Calculated properties

Compound, System, Theory, Remark, O K-edge absorption cross section at the 1st of 3 peaks [Mb], O K-edge XAS intensity at the top of peak 2 of 3 (as a cross section) [Mb], O K-edge absorption cross section at the 3rd of 3 peaks [Mb]
amorphous InGaZnO4 of low density (4.75 g/cm³), "O atom (neighbours Ga at 1.84 Å (which has 4 O), Zn at 1.98 Å (4 O), In at 2.11 Å (5 O); 3.14 Å from the defect) at an O vacancy (charge +2; the missing O was bonded to 2 In and 1 Ga; nearest metals In at 2.2 Å, Ga at 2.3 Å, Zn at 2.8 Å and In at 3.3 Å), 1 eV broadening, energy scale calibrated to ZnO's measured peak", r2SCAN with a full core hole, not checked against measurements; a learned potential made the glass; includes a lasting rearrangement of the glass, 0.96, 0.99, 0.70